First-principles data

Within r2SCAN with HSE06 band edges, Nb_Si in β-Si₃N₄ (P6₃/m, #176) (remark: less sure for a partly filled d or f shell; the host's gap may be too narrow; this method missed its lab check) is found to have an ε(+/0) − Ev of 2.74 eV, an Ec − ε(+/0) of 3.03 eV, an ε(0/−) − Ev of 4.05 eV, an Ec − ε(0/−) of 1.72 eV, an ε(−/2−) − Ev of 5.19 eV and an Ec − ε(−/2−) of 0.57 eV. Within DD-r2SCAN, V_O-Zr_Hf in baddeleyite-type HfO₂ (oxygen site having 4 hafnium neighbours, mean distance 2.20 Å, excess of spin-up over spin-down worth 1 μB at charge -1 and 0 μB at charge -2) (remark: the spin is unsure) is found to have an ε(−/2−) − Ev of 6.15 eV and an Ec − ε(−/2−) of 0.43 eV. Irᵢ in quartz (SiO₂) (P3₂21, #154) (total magnetic moment 1 μB for q = 0 and 0 μB for q = -1) was studied in HSE, where its ε(0/−) − Ev equals 5.18 eV and its Ec − ε(0/−) equals 2.64 eV. F adsorbed on free-standing monolayer 1T-ZrS₂ was studied in r2SCAN+rVV10 + SOC (remark: depends on the cell's size; the same atoms are lower as another defect; such values missed their lab check), where its ε(2+/+) − Ev equals -0.81 eV, its Ec − ε(2+/+) equals 2.31 eV and its charge-state transition energy E(+2/+1) on the absolute vacuum scale equals -7.57 eV. a vacancy of Mo beside an adatom of H in free-standing monolayer 2H-MoSe₂ was studied in rev-vdW-DF2 (remark: such values missed their lab check), where its ε(+/0) − Ev equals 0.09 eV, its Ec − ε(+/0) equals 1.40 eV, its charge-state transition energy E(+1/0) on the absolute vacuum scale equals -5.44 eV, its ε(0/−) − Ev equals 0.90 eV, its Ec − ε(0/−) equals 0.59 eV and its charge-state transition energy E(0/-1) on the absolute vacuum scale equals -4.63 eV. Within r2SCAN+rVV10 + SOC, Cl on N's site in free-standing monolayer h-BN (remark: such values missed their lab check) is found to have an ε(2+/+) − Ev of -0.76 eV, a charge-state transition energy E(+2/+1) on the absolute vacuum scale of -6.80 eV, an ε(+/0) − Ev of -0.26 eV, a charge-state transition energy E(+1/0) on the absolute vacuum scale of -6.30 eV, an ε(0/−) − Ev of 4.78 eV and a charge-state transition energy E(0/-1) on the absolute vacuum scale of -1.26 eV. Within HSE, interstitial Na in monoclinic ZrO2 (P21/c) (remark: a lower state may be missing; the host's gap may be too narrow; this method missed its lab check) is found to have an ε(+/0) − Ev of 5.02 eV and an Ec − ε(+/0) of 0.25 eV. Within HSE, Pt on Ga's site in ZnInGaO4 (R3m) (remark: not converged with the cell's size; spin-orbit coupling matters here, and is left out; less sure for a partly filled d or f shell; a charge may not be stable; the host's gap may be too narrow) is found to have an ε(2+/+) − Ev of 0.02 eV and an Ec − ε(2+/+) of 3.01 eV. Ti_Zr in HfZrO₄ (Cmmm, #65) was studied in r2SCAN with HSE06 band edges + a polaron self-interaction correction (remark: less sure for a partly filled d or f shell; a charge may not be stable; the host's gap may be too narrow; this method missed its lab check), where its ε(+/0) − Ev equals 0.60 eV and its Ec − ε(+/0) equals 4.70 eV. Zr_In in zinc-blende InSb was studied in HSE06 + a hydrogenic model with r2SCAN's band mass (remark: an unsure finite-size correction; spin-orbit coupling matters here, and is left out; less sure for a partly filled d or f shell; this method missed its lab check), where its ε(+/0) − Ev equals 0.36 eV and its Ec − ε(+/0) equals 0.00 eV. an adatom of S on free-standing monolayer 2H-WSe2 was studied in HSE (remark: the same atoms are lower as another defect; such values missed their lab check), where its ε(0/−) − Ev equals 2.34 eV, its Ec − ε(0/−) equals -0.26 eV and its charge-state transition energy E(0/-1) on the absolute vacuum scale equals -3.14 eV. Ca on In's site in zinc-blende InAs (F-43m) was studied in r2SCAN+rVV10 with HSE06 band edges (remark: spin-orbit coupling matters here, and is left out; may be too deep; only probably shallow; this method missed its lab check), where its ε(0/−) − Ev equals 0.05 eV and its Ec − ε(0/−) equals 0.38 eV. Oᵢ-Hᵢ in β-Ga₂O₃ (C2/m, #12) (energetically preferred configuration in each charge state) was studied in HSE (remark: not checked against measurements), where its ε(+/−) − Ev equals 2.55 eV, its pressure dependence of the (+1/-1) level above EV, d(ET − EV)/dP equals 16 meV/GPa and its pressure coefficient of the (+1/-1) transition level relative to the conduction band, as depth below the CBM equals 30 meV/GPa. As_O in hexagonal GeO₂ was studied in HSE (remark: an unsure finite-size correction; a charge may not be stable; the host's gap may be too narrow; not checked against measurements), where its ε(5+/4+) − Ev equals 1.28 eV and its Ec − ε(5+/4+) equals 4.58 eV. W_Si in diamond cubic Si (Fd3̄m, #227) was studied in HSE (remark: spin-orbit coupling matters here, and is left out; less sure for a partly filled d or f shell; a charge may not be stable), where its ε(0/−) − Ev equals 1.08 eV and its Ec − ε(0/−) equals 0.06 eV. C_Mg in normal spinel MgAl₂O₄ was studied in r2SCAN with HSE06 band edges (remark: the host's gap may be too narrow), where its ε(2+/0) − Ev equals 4.50 eV, its Ec − ε(2+/0) equals 2.68 eV, its ε(0/−) − Ev equals 5.22 eV, its Ec − ε(0/−) equals 1.96 eV, its ε(−/2−) − Ev equals 5.67 eV and its Ec − ε(−/2−) equals 1.51 eV. Within DD-RSH-CAM, P_Ti in anatase TiO₂ (I4₁/amd, #141) (remark: this method missed its lab check) is found to have an ε(+/0) − Ev of 4.26 eV and an Ec − ε(+/0) of 0.40 eV. Within G₀W₀@r2SCAN + r2SCAN+rVV10 relaxation energies, Ru on Mo's site in 3R-MoS2 (R3m) (remark: less sure for a partly filled d or f shell; a lower state may be missing; not converged with the cell's size; not checked against measurements) is found to have an ε(0/−) − Ev of 1.19 eV. Within G₀W₀@r2SCAN + r2SCAN relaxation energies, interstitial Mo in 4H-SiC (P63mc) (remark: a lower state may be missing; less sure for a partly filled d or f shell; a charge may not be stable; an unsure finite-size correction; the host's gap may be too narrow; not converged with the cell's size; not checked against measurements) is found to have an ε(4+/3+) − Ev of 0.02 eV. Within r2SCAN+rVV10, Ti adsorbed on free-standing monolayer 1T-PtSe₂ (remark: the same atoms are lower as another defect; such values missed their lab check) is found to have an ε(+/0) − Ev of 0.08 eV, an Ec − ε(+/0) of 1.50 eV and a charge-state transition energy E(+1/0) on the absolute vacuum scale of -5.87 eV. free-standing 2H-WS₂ monolayer with Ni at the S site was studied in r2SCAN+rVV10 (remark: such values missed their lab check), where its ε(+/0) − Ev equals -0.28 eV, its Ec − ε(+/0) equals 2.26 eV, its charge-state transition energy E(+1/0) on the absolute vacuum scale equals -6.24 eV, its ε(0/−) − Ev equals 1.94 eV, its Ec − ε(0/−) equals 0.03 eV and its charge-state transition energy E(0/-1) on the absolute vacuum scale equals -4.01 eV. Within DD-RSH-CAM, Sb_Cd in zinc-blende CdS (remark: a charge may not be stable) is found to have an ε(3+/2+) − Ev of 0.78 eV, an Ec − ε(3+/2+) of 1.90 eV, an ε(2+/+) − Ev of 0.91 eV and an Ec − ε(2+/+) of 1.77 eV. Coᵢ in α-Al₂O₃ (energetically preferred configuration in each charge state) was studied in DD-r2SCAN (remark: not checked against measurements), where its ε(2+/+) − Ev equals 4.83 eV, its pressure dependence of the (+2/+1) level above EV, d(ET − EV)/dP equals -13 meV/GPa and its pressure coefficient of the (+2/+1) transition level relative to the conduction band, as depth below the CBM equals 63 meV/GPa. Nb_Mg in MgO (Fm3̄m, #225) (energetically preferred configuration in each charge state) was studied in r²SCAN (remark: not checked against measurements), where its ε(2+/+) − Ev equals 2.89 eV, its pressure dependence of the (+2/+1) level above EV, d(ET − EV)/dP equals -9 meV/GPa and its pressure coefficient of the (+2/+1) transition level relative to the conduction band, as depth below the CBM equals 71 meV/GPa.